Simulation summary

| formula | space group | case | functional | V/N [Å³/atom] |
|---|---|---|---|---|
| Zn3Ni3Pt3Zr2Hf | Imm2, No. 44 | - | r2SCAN | 15.2 |
| WMgS4 | P2/c, No. 13 | -4.5% biaxial strain in the (100) plane | BLYP | 21.0 |
| PbSnGe3Si3 | Pm, No. 6 | - | PBEsol | 25.0 |
| ordered YSc0.5In0.5N2 | Pmmm, No. 47 | at 2.5 GPa | PBEsol | 13.0 |
| ordered Sc0.25In0.25Al0.5N | P-4m2, No. 115 | +1.6% biaxial strain in the (001) plane | r2SCAN | 12.7 |
| ordered Sn0.25Ge0.75 | R3m, No. 160 | -0.5% biaxial strain in the (0001) plane | optB88-vdW | 27.5 |
| InSe | C2/m | - | HSE06+D3(BJ) | 28.3 |
| Pd6TaMg | P4/mmm, No. 123 | - | SG4 | 14.9 |